Relaxed structures from a DFT study of the gas-phase ligand exchange NbCl5 + Ga(CH3)3 → Nb(CH3)Cl4 + Ga(CH3)2Cl

They can include metastable forms and fragments. Learned potentials proposed many of the starting structures.

The products' complex (3 C, 5 Cl, 1 Ga, 9 H and 1 Nb atoms, singlet), relaxed in ωB97X-D3(BJ):
19
pbc="F F F"
Nb -2.021 -0.371 0.981
Cl -1.106 1.017 -0.924
Cl -4.086 0.12 0.216
Cl 0.485 -0.789 1.473
Cl -2.617 -1.85 2.575
Cl -1.54 1.47 2.286
Ga 1.159 0.709 -0.216
C 1.978 -0.382 -1.614
H 1.392 -1.288 -1.823
H 2.99 -0.692 -1.307
H 2.067 0.196 -2.547
C 1.681 2.374 0.649
H 2.619 2.234 1.209
H 1.844 3.163 -0.103
H 0.904 2.709 1.348
C -1.463 -1.945 -0.379
H -2.412 -2.107 -0.924
H -0.666 -1.721 -1.094
H -1.21 -2.848 0.193
